We ran LAK on r2SCAN geometries on an O atom (bonded to 4 In; 2.99 Å from the defect) at an O vacancy (charge +2; the missing O was bonded to 4 In; nearest metals In at 2.1 Å, In at 2.3 Å, In at 2.6 Å, In at 2.7 Å and In at 3.3 Å) in a-In₂O₃ (remark: such values missed their lab check; a learned potential made the glass) and found that its quadrupole coupling C_Q of ¹⁷O is -2.50 MHz. We ran LAK on r2SCAN geometries on an In atom (bonded to 6 O at 2.10 to 2.34 Å) in amorphous In-Ga-Zn oxide (In:Ga:Zn = 3:2:1) (defect-free, quenched sample 8) (remark: such values missed their lab check, which had only other elements; a learned potential made the glass) and found that its quadrupole coupling C_Q of ¹¹⁵In is 178 MHz. We ran HSE06 on r2SCAN+rVV10 geometries on perovskite GdScO3 ((110) film at 0% biaxial strain, space group P-1) (remark: not checked against measurements; 4f levels left out) and found that its computed band gap is 6.25 eV. When F⁻ attack on a SiF₃-NHCH₃ cluster representing SiCN with Si–N bond rupture in aqueous medium (3 further explicit waters, etchant at 1 mol/L, associative path) is calculated with PBE0-D3(BJ)/SMD//B3LYP-D4 (remark: this method missed its lab check; ωB97M-V's Si-N barriers are far below those from measured etch rates), the Gibbs energy barrier at 25 °C (largest rise from the reactants or any minimum reached first) is 44.2 kJ/mol and the log10 of the Eyring rate per bond in s⁻¹ (25 °C, 1 mol/L of etchant) is 5.1. We ran PBEsol + non-self-consistent spin-orbit coupling on rescaled r2SCAN geometries on a free-standing 1.96 nm thick (0001) film of Ta2N (P-3m1) (12 atomic layers, both faces Ta-terminated and cut 1.26 Å above the next N layer, 300 K, current along [11-20]) (remark: not checked against measurements) and found that its ballistic conductance per width (Fermi level shifted by -0.2 eV) is 15.8 G₀/nm, its ballistic conductance per width (Fermi level shifted by -0.1 eV) is 15.2 G₀/nm, its ballistic conductance per width (Fermi level shifted by +0.1 eV) is 14.3 G₀/nm and its ballistic conductance per width (Fermi level shifted by +0.2 eV) is 14.6 G₀/nm. We ran DFT (PBEsol) on Ca-Zr co-doped wurtzite AlN with 16.7% Ca and 16.7% Zr on the cation sites ((0001) film at 0% biaxial strain, one quasi-random Al32Ca8Zr8N48 cell, uniform polarization reversal through the layered hexagonal structure) (remark: the same calculation in r2SCAN+rVV10 missed its lab check; real films switch at far lower fields) and found that its intrinsic coercive field from the path's steepest slope (forward) is 24.2 MV/cm and its intrinsic coercive field from the path's steepest slope (backward) is 24.4 MV/cm. We ran r2SCAN meta-GGA on ZrO₂ (Pca2₁) ((101) film at -1% biaxial strain, uniform polarization reversal with the polar and spacer layers swapping roles) (remark: not checked against measurements; another path to the same state is lower) and found that its switching barrier is 45.2 meV per formula unit. When Hf₀.₅Zr₀.₅O₂ in the tetragonal P42/nmc structure with Al replacing 6.25% of the cations and Cl replacing 3.12% of the anions (stress-free, one quasi-random Hf15Zr15Al2O62Cl2 cell) is calculated with DFT (PBEsol) (remark: not checked against measurements), the shortest edge of the pseudocubic cell is 5.082 Å, the middle edge of the pseudocubic cell is 5.086 Å and the longest edge of the pseudocubic cell is 5.229 Å. When the reaction Ni(cyclo[CCHCHCHCH])* → Ni* + cyclo[CCHCHCHCH]* on Ni-terminated δ-Ni2Si(100) (axes b < a < c) is calculated with harmonic transition-state theory on r2SCAN+rVV10//rev-vdW-DF2 (remark: the same calculation in rev-vdW-DF2 missed its lab check on barriers; an adsorbate's ring lies on the surface, and has nearly left its metal; the saddle has no imaginary mode on a rigid slab), the log10 of the forward rate constant in s⁻¹ (200 °C) is 4.0, the log10 of the forward rate constant in s⁻¹ (300 °C) is 5.4 and the log10 of the forward rate constant in s⁻¹ (400 °C) is 6.5. When a host O atom near the a-Al₂O₃/SnO(001) interface (6.1 Å into the amorphous Al2O3 from interface 2, total charge +1, reaction: O-H → H on another O, sought towards the channel's middle) is calculated with HSE06+D3(BJ) + transition-state theory with a kT/h prefactor (remark: one path at one site in one model; not checked against measurements), the log10 of the zero-point-corrected forward rate per second (at 125 °C) is 10.9, the log10 of the zero-point-corrected forward rate per second (at 400 °C) is 11.9, the log10 of the zero-point-corrected reverse rate per second (at 125 °C) is 1.7 and the log10 of the zero-point-corrected reverse rate per second (at 400 °C) is 6.5. When a calcium–vacancy defect pair (Ca_Al–v_O) in alpha-Al₂O₃ (charge 0, spin 1/2, about C1 symmetry, nucleus: O with 4 Al at 1.85 to 1.98 Å, 1.96 Å from the atom with the most spin) is calculated with HSE06 hybrid DFT, the net p spin on the atom (in its PAW sphere) is 0.031 electrons. We ran r2SCAN+rVV10 on zinc blende AlN with Ga on 8.33% of the cation sites and Y on 8.33% of the cation sites (stress-free, one quasi-random Al40Ga4Y4N48 cell) (remark: not checked against measurements) and found that its lattice constant a is 4.448 Å. We ran LAK on r2SCAN geometries on an O atom (bonded to 1 In and 3 Zn; 3.13 Å from the defect) at an O vacancy (charge 0; the missing O was bonded to 2 In and 1 Zn; nearest metals Zn at 1.2 Å, In at 1.9 Å, In at 2.1 Å, Zn at 3.2 Å and Zn at 3.4 Å) in amorphous In-Zn mixed oxide with a molar In-to-Zn ratio of 1:3 (remark: such values missed their lab check; a learned potential made the glass) and found that its quadrupole coupling C_Q of ¹⁷O is 2.09 MHz. We ran transition-state theory on PBEsol on a single Ta adatom at an A step (with a square microfacet) of Hf(0001) (remark: the same calculation in r2SCAN+rVV10 missed its lab check on barriers; functionals disagree on its spin) and found that its rate per path of hopping on the terrace (25 °C) is 3.4e+09 s⁻¹, its rate per path of hopping on the terrace (100 °C) is 1.1e+10 s⁻¹ and its rate per path of hopping on the terrace (250 °C) is 4.2e+10 s⁻¹. When a scandium–vacancy defect pair (Sc_Si–v_C) in 4H-SiC (P6₃mc, hexagonal) (on the hexagonal site of C and the quasi-cubic site of Si, net spin 0 μB at charge +1 and 1 μB at charge 0) is calculated with HSE06 + one-dimensional multiphonon theory (remark: from an extrapolated curve; other routes probably dominate; such values missed their lab check badly, and real capture can be far faster), the direct multiphonon capture cross-section at 300 K (electron capture at charge +1) is 1.3e-18 cm², the direct multiphonon capture cross-section at 150 K (electron capture at charge +1) is 8e-19 cm², the direct multiphonon capture cross-section at 450 K (electron capture at charge +1) is 3.3e-18 cm², the direct multiphonon capture coefficient at 300 K (electron capture at charge +1) is 2.5e-11 cm³/s and the activation energy of the capture cross-section near 300 K (electron capture at charge +1) is 0.04 eV. We ran transition-state theory on r2SCAN+rVV10 on the reaction Ta-O + CH3OH → Ta-OCH3 + H-O of one molecule with one Ta-O bond in Ta₂O₅ (amorphous) (at one 1.9 Å bond picked for a low transition state, with the attacked Ta bonded to 6 O, and the leaving O to 2 Ta at an angle of 130° to the bond) (remark: not checked against measurements; a learned potential made the glass; other bonds change too; may be several orders of magnitude too high; the search is unsure in glasses with a metal; the attacked bond doesn't fully break; no tunnelling or back reaction) and found that its log10 of the rate constant in s⁻¹ (once the molecule is beside the bond, 25 °C) is 8.3 and its log10 of the rate per bond in s⁻¹ (in equilibrium with the gas at 1 bar, 25 °C) is 2.3. We ran HSE06 ΔSCF on r2SCAN+rVV10 geometries on an N atom (in H6NSi2; bonded to 2 Si, and to Si of the surface) of reacted trisilylamine (split into SiH3 (on Ge) and H6NSi2 (on Si)) on clean p(2×2)-reconstructed Si₀.₅Ge₀.₅(100) surface with asymmetric dimers (coverage 0.82 per nm²) (remark: its lab check passed, but had no case like this; one random arrangement of the alloy; other products may be lower) and found that its core-level N 1s binding energy (from the vacuum level of the adsorbate-free surface, calibrated to one measured line) is 402.34 eV. When one impact of a neutral 25 eV Kr atom on bare (100) face of Si with tilted dimers in p(2×2) periodicity (incident along the normal, on a line that passes 1.79 Å from Si at the top and 0.84 Å from Si 1.4 Å below the top, slab at 0 K, depths below the host's highest atom, negative above it) is calculated with r2SCAN molecular dynamics (remark: one trajectory, not a mean), the kinetic energy of the slab (at 50.7 fs) is 3.74 eV, the kinetic energy of the slab (at 57.9 fs) is 5.74 eV, the kinetic energy of the slab (at 125.9 fs) is 8.67 eV, the kinetic energy of the slab (at 251.9 fs) is 7.22 eV, the kinetic energy of the slab (at 347.9 fs) is 6.07 eV and the kinetic energy of the slab (at 419.9 fs) is 6.31 eV. When S on N's site at the threading edge (a-type) dislocation in GaN (P63mc) (Burgers vector 1/3⟨11-20⟩, line along [0001], glide plane (1-100), core structure: 8 ring, one defect per 10.4 Å of line) is calculated with r2SCAN meta-GGA, the distance from S to its nearest atom (in the bulk, charge +1) is 2.26 Å and the Löwdin charge of S (in the bulk, charge +1) is -0.09 e. We ran r2SCAN molecular dynamics on the recoil ejection of HfF from the surface of monoclinic-phase HfO₂ (1̄11), bare prior to replacing O with 2 F (0.8 per square nanometre) (kick along the outward normal to the group HfF as a whole with ligands that it shared with its neighbours, which has 6 Hf-O and 2 F-Hf bonds to the surface and whose Hf lies 1.59 Å below the highest atom, 1.31 nm² cell at 0 K, one trajectory after a recoil of 22.75 eV) (remark: may be off, as the trajectory didn't conserve energy well) and found that its gain in potential energy (at 12.67 fs) is 1.73 eV, its gain in potential energy (at 22.8 fs) is 3.36 eV, its gain in potential energy (at 35.78 fs) is 5.39 eV, its gain in potential energy (at 49.22 fs) is 7.02 eV, its gain in potential energy (at 64.9 fs) is 8.98 eV and its gain in potential energy (at 82.01 fs) is 11.10 eV. When bulk GaAs (F-43m) in which 3.12% of the gallium sites are occupied by thallium (impurity density 6.9×10²⁰ cm⁻³) (periodic array of neutral dopants, at the undoped r2SCAN lattice, no spin-orbit coupling) is calculated with HSE06 on r2SCAN geometries (remark: not checked against measurements), the number of free carriers per dopant in the host's bands is 0.00, the computed band gap of the undoped host is 1.304 eV and the computed gap between the doped cell's filled and empty bands (at the sampled k-points) is 1.262 eV. We ran r2SCAN meta-GGA on P-4m2 GaAlAs₂ with 6.8×10²⁰ Zn atoms/cm³ occupying 6.25% of the Ga positions (ordered alloy, periodic array of neutral dopants, at the undoped r2SCAN lattice, site symmetry -42m) (remark: not checked against measurements) and found that its mean nearest-neighbor distance of Zn is 2.447 Å, its displacement of Zn from the lattice site is 0.00 Å and its mean nearest-neighbor distance of the replaced atom in the undoped host is 2.460 Å. We ran DD-r2SCAN on selenium replacing oxygen in beta-Ga₂O₃ (C2/m, monoclinic) (on the O site with 3 Ga neighbours at a mean 1.91 Å, net spin 0 μB at charge +4 and 1 μB at charge +3, in a metastable form at charge +4) (remark: it has rearranged away from the named sites; one charge is never the lowest (negative U); an unsure charge correction) and found that its mass-weighted displacement ΔQ between the charge states (+4/+3) is 5.55 amu^½ Å and its largest displacement of an atom between the charge states (+4/+3) is 0.48 Å. We ran RPBE//r2SCAN+rVV10 on the ligand transfer F* + SiF3Cl → Cl* + SiF4, which hands Cl to a top Li atom (originally bonded to 5 F) on (100) LiF surface (1.18 nm² cell) (remark: r2SCAN+rVV10 missed its lab check on barriers; a lower path may exist) and found that its activation barrier (from the adsorbed state) is 0.86 eV, its transition-state energy (relative to the separated reactants) is 1.33 eV, its reverse barrier (from the adsorbed products) is 1.08 eV and its overall barrier (largest rise from any state to a later one, desorption included) is 1.33 eV.